First-principles data

| crystal | symmetry | functional | result |
|---|---|---|---|
| Li2PdF5 | Cmcm | r2SCAN | energy separation to the next valence band of the same spin 0.00 eV |
| monoclinic Fe3(PO4)4 | #14 | HSE06 | calculated E_gap 0.41 eV |
| rhombohedral V4Cr2Ga | #166 | r2SCAN | bare conduction-electron plasma energy Ep 1.96 eV; minimum unscreened plasma energy over polarizations 1.77 eV; lowest plasmon energy ħω_pl 16.48 eV; absorptance averaged over the solar spectrum in the opaque limit 43 %; daylight transmittance of a 10 nm film 15 %; width of the photon-energy range with hyperbolic dispersion 0.00 eV |
| tetragonal ZrV2B2 | #139 | r2SCAN | 400–700 nm absorption cross section per volume of a sphere in water in the small-particle limit 12 μm²/μm³; 700–1350 nm absorption cross section per volume of a sphere in water in the small-particle limit 5.9 μm²/μm³ |
| monoclinic Sr2Ca2Ni3C5 | #12 | r2SCAN | elastic stiffness constant C44 29.5 GPa; elastic stiffness constant C55 71.3 GPa; elastic stiffness constant C66 15.1 GPa; elastic stiffness constant C15 -15.4 GPa; elastic stiffness constant C25 -0.5 GPa; elastic stiffness constant C35 -14.4 GPa |
| β-LuAlB4 | - | r2SCAN | shear modulus 161 GPa; Young's modulus (Y) 376 GPa; ν 0.17; ρ 6.95 g/cc; inverse volume compressibility 184 GPa; universal anisotropy factor AU 0.81 |
| monoclinic CuMnAm2O6 | #14 | r2SCAN+U | Js 1.42 T; P(EF) 100 % |
| Sr4GaAl3 | Pmm2 | r2SCAN | reflectance (λ = 450 nm) 42 %; reflectance (λ = 550 nm) 45 %; reflectance (λ = 633 nm) 46 %; reflectance (λ = 650 nm) 46 % |
| monoclinic CrSbSe4 | #12 | r2SCAN+rVV10 | Cr-site Vzz 0.85 ×10²¹ V/m²; electric field gradient asymmetry η at the chromium nucleus 0.73; Cr quadrupolar coupling constant CQ (absolute value) 3.08 MHz; position of the highest-frequency peak in the chromium NQR spectrum 1.67 MHz; Sb-site Vzz -4.51 ×10²¹ V/m²; electric field gradient asymmetry η at the antimony nucleus 0.36 |
| rhombohedral Ba3V2S8 | #166 | r2SCAN+rVV10 | V-site Vzz -1.77 ×10²¹ V/m²; electric field gradient asymmetry η at the vanadium nucleus 0.00; V quadrupolar coupling constant CQ (absolute value) 2.22 MHz; position of the highest-frequency peak in the vanadium NQR spectrum 0.477 MHz |
| cubic Na6ZnCl8 | #225 | r2SCAN | n-type DOS effective mass 0.52 m₀; Nc at room temperature 9.4e+18 cm^-3; energy separation between the two lowest conduction bands 1.51 eV; mh 5.0 m₀; hole DOS effective mass 14 m₀; 300 K effective density of valence-band states NV 1.3e+21 cm^-3 |
| ZrNiAl4 | Cmcm | r2SCAN | reflectance (λ = 450 nm) 57 %; reflectance (λ = 550 nm) 59 %; reflectance (λ = 633 nm) 55 %; reflectance (λ = 650 nm) 55 % |
| La2NiPt4Sn3 | P-4m2 | r2SCAN | calculated Eg (with SOC) 0.00 eV |
| orthorhombic Pd4Se | #43 | r2SCAN | maximum ρλ over the transport axes 36.2 ×10⁻¹⁶ Ω m² |
| triclinic C13H13O5PW | #2 | r2SCAN+rVV10 shifted to the HSE06 gap | static index of refraction (electronic only) 1.96; ε∞ 3.85; optical constant n at 589 nm 2.06; zero-frequency electronic birefringence Δn(0) 0.087; Δn at 589 nm 0.120; Abbe coefficient 12 |
| monoclinic C9H14O2 | #4 | r2SCAN+rVV10 | mean C Bader volume 7.9 Å^3; mean H Bader volume 6.3 Å^3; mean O Bader volume 17.0 Å^3 |
| La2NiPt6Ge | C2/m | r2SCAN | maximum ρλ over the transport axes 30.0 ×10⁻¹⁶ Ω m² |
| cubic La12MgNi6 | #204 | r2SCAN | shear modulus 13.8 GPa; Young's modulus (Y) 36.8 GPa; ν 0.33; ρ 6.29 g/cc; inverse volume compressibility 36.9 GPa; universal anisotropy factor AU 0.31 |
| Hg4NiF10 | C2/m | r2SCAN+U | energy above the convex hull 62 meV/atom; ρ 8.58 g/cc; SOC-corrected formation energy -1.684 eV per atom |
| CuAuZn3 | Cmcm | r2SCAN | occupation n_3d per Cu atom 9.8; Cu 3d-band center vs. EF (occupied states) -3.15 eV; occupation n_5d per Au atom 9.8; Au 5d-band center vs. EF (occupied states) -5.53 eV; occupation n_3d per Zn atom 10; Zn 3d-band center vs. EF (occupied states) -7.96 eV |
| tetragonal SmAu2Si2 | #139 | r2SCAN | plasma frequency 5.09 eV; Fermi-surface rms average of vF 8.80 ×10⁵ m/s; ρ0λ product 17.1 ×10⁻¹⁶ Ω m²; minimum plasma energy ħω_p 4.99 eV; ħω_p (max) 5.14 eV; product of bulk resistivity and mean free path (ρ0λ) along the optimal axis 16.0 ×10⁻¹⁶ Ω m² |
| orthorhombic ZnAu2(SO4)4 | #43 | r2SCAN | mean Zn Bader volume 8.6 Å^3; mean Au Bader volume 19.2 Å^3; mean S Bader volume 3.6 Å^3; mean O Bader volume 15.0 Å^3 |
| tetragonal URuSb2 | #129 | r2SCAN | mean U Bader volume 21.3 Å^3; mean Ru Bader volume 18.3 Å^3; mean Sb Bader volume 26.0 Å^3 |
| monoclinic Pd5Pt2In2 | #12 | r2SCAN | bare conduction-electron plasma energy Ep 5.43 eV; minimum unscreened plasma energy over polarizations 4.67 eV; localized surface plasmon resonance quality factor −ε1/ε2 at 633 nm 0.51; absorptance averaged over the solar spectrum in the opaque limit 33 %; daylight transmittance of a 10 nm film 27 %; width of the photon-energy range with hyperbolic dispersion 0.00 eV |
| monoclinic Zn2BeCl6 | #15 | r2SCAN+rVV10 | Zn-site Vzz 2.23 ×10²¹ V/m²; electric field gradient asymmetry η at the zinc nucleus 0.76; Zn quadrupolar coupling constant CQ (absolute value) 6.58 MHz; position of the highest-frequency peak in the zinc NQR spectrum 1.81 MHz; Be-site Vzz 0.023 ×10²¹ V/m²; electric field gradient asymmetry η at the beryllium nucleus 0.93 |
| orthorhombic Sc2IrPdGa4 | #38 | r2SCAN | calculated E_gap 0.00 eV |
| HfZrRh6 | P4/mmm | r2SCAN | position of the reflectivity dip 520 nm; reflectivity at the dip 39 % |
| triclinic Zr3Mn2Ni4 | #2 | r2SCAN | Fermi-level DOS projected onto Zr 4d orbitals (per eV per Zr atom) 1.06; Fermi-level DOS projected onto Mn 3d orbitals (per eV per Mn atom) 0.42; Fermi-level DOS projected onto Ni 3d orbitals (per eV per Ni atom) 0.52 |
| tetragonal Sc5Co4In | #123 | r2SCAN | heat of formation -0.36 eV per atom |
| orthorhombic BaSi6 | #63 | r2SCAN | N(EF) 0.34 per eV per atom |
| monoclinic TiTa2Se4 | #12 | r2SCAN | shear modulus 54.0 GPa; Young's modulus (Y) 136 GPa; ν 0.26; ρ 8.63 g/cc; inverse volume compressibility 91.7 GPa; universal anisotropy factor AU 0.36 |
| Y6GeAs2Se3 | C2/m | r2SCAN | shear modulus 52.4 GPa; Young's modulus (Y) 129 GPa; ν 0.23; ρ 5.59 g/cc; inverse volume compressibility 78.4 GPa; universal anisotropy factor AU 0.60 |